| Formula | Symmetry | System | Method | Surface energy [J/m²] |
|---|---|---|---|---|
| ZrErSb | I4/mmm | (001) slab, terminated by Er over Sb | DFT (r2SCAN) | 0.90 |
| antiperovskite Pt3SrP | - | (100) slab, terminated by half a layer of SrPtP over 2 Pt | DFT (r2SCAN) | 1.01 |
| SnTiO4 | Cmmm | (010) slab, terminated by O over TiSnO2 | DFT (r2SCAN) | 0.96 |
| FePSe | P21/c | (100) slab, terminated by Se over Fe | DFT (r2SCAN) | 0.56 |
| PbSe2 (lead diselenide) | I4/mcm | (110) slab, terminated by half a layer of Pb over Se | r2SCAN+rVV10 | 0.46 |
| VSr2O4Cl | Pbcm | (011) slab, terminated by O over Cl | DFT (r2SCAN) | 0.62 |
| beta-magnesium molybdate | - | (110) slab, terminated by O over O and Mg | DFT (r2SCAN) | 0.32 |
| ZnTmCsTe3 | Cmcm | (010) slab, terminated by Cs over 2 Te | r2SCAN+rVV10 | 0.32 |
| CuPN2 | I-42d | (102) slab, terminated by N over Cu2P2N2 | DFT (r2SCAN) | 1.64 |
| CoRb2F4 | I4/mmm | (114) slab, terminated by RbF over half a layer of F and Co | r2SCAN+U | 0.46 |
| In4CuEu | Cmcm | (112) slab, terminated by In over Cu | DFT (r2SCAN) | 0.67 |
| CaZnOS (calcium zinc oxysulfide) | P63mc | (11-20) slab, terminated by CaZnOS over CaZnOS | DFT (r2SCAN) | 0.83 |
| GaGeSb | P-3m1 | (01-11) surface, ending in GaGeSb over GaGeSb | r2SCAN+rVV10 | 0.79 |
| ThCr2Si2-type Co2SrP2 | - | (001) slab, terminated by half a layer of Sr over P | DFT (r2SCAN) | 0.92 |
| GaY2Te | Cmcm | (010) slab, terminated by Te over Y | r2SCAN+rVV10 | 0.42 |
| Cu2MgY | P63/mmc | (10-11) slab, terminated by half a layer of Mg over Y | DFT (r2SCAN) | 1.34 |
| AuLi2Ge | F-43m | (100) slab, terminated by half a layer of LiAu over LiGe | DFT (r2SCAN) | 0.98 |
| defect chalcopyrite cobalt thiogallate | - | (001) slab, terminated by half a layer of Ga over 2 S | DFT (r2SCAN) | 0.91 |
| SnGaPt2 | P21/m | (011) slab, terminated by Sn over Pt | DFT (r2SCAN) | 1.35 |
| Rh5Eu2B4 | Fmmm | (111) slab, terminated by half a layer of Rh over Eu | DFT (r2SCAN) | 1.91 |
| AlZnPt2Ca2 | Ibam | (010) slab, terminated by Ca over Pt | DFT (r2SCAN) | 0.60 |
| Ti6C3N2 | C2/m | (131) surface, ending in Ti6C3N2 over Ti6C3N2 | DFT (r2SCAN) | 1.91 |
| BaPtO3 (barium platinate) | P63mc | (11-20) slab, terminated by O over BaPtO | DFT (r2SCAN) | 0.78 |
| CoSr2SbO6 | C2/m | (111) slab, terminated by 2 O over O | r2SCAN+U | 1.17 |
| beta-copper monoselenide | - | (110) slab, terminated by Cu over 2 Cu | DFT (r2SCAN) | 0.35 |
| Cu3Ni | Pmmm | (012) slab, terminated by Cu3Ni over Cu3Ni | DFT (r2SCAN) | 1.75 |
| SnGa4Sb2Se | I-42m | (110) slab, terminated by half a layer of Ga2Sb2 over Ga2SnSe | r2SCAN+rVV10 | 0.93 |
| Y2Ru2Si2C | C2/m | (001) surface, ending in half a plane of C over Y | DFT (r2SCAN) | 2.09 |
| TaCuS3 | Pnma | (102) slab, terminated by Cu over S, S, S, Ta, Ta, S and Cu | DFT (r2SCAN) | 0.29 |
| Sn2CuAs3 | Cc | (010) slab, terminated by As over CuSnAs | r2SCAN+rVV10 | 0.78 |
| NiFeO(PO4) | Pnma | (001) surface, ending in 2 O over Fe | r2SCAN+U | 0.80 |
| Zr2MnSe4 | C2/m | (201) slab, terminated by Se over Zr | DFT (r2SCAN) | 0.51 |